Computed values

[HSE06] HgIn in R-3m, r2SCAN structure: mean Fermi velocity = 15.9 ×10⁵ m/s
[r2SCAN] BaMg2Sn2 in P4/nmm, tetragonal, cell and coordinates from the r²SCAN meta-GGA: mean Fermi velocity = 9.46 ×10⁵ m/s
[r²SCAN + spin-orbit coupling] CdI2-type titanium ditelluride, cell and coordinates from the r²SCAN meta-GGA (remark: without dispersion, so weakly bound layers or chains may lie too far apart; the lattice has imaginary phonons at 295 K in one or more functionals): mean Fermi velocity = 4.06 ×10⁵ m/s
[r2SCAN] K in Im-3m, r2SCAN structure: mean Fermi velocity = 8.42 ×10⁵ m/s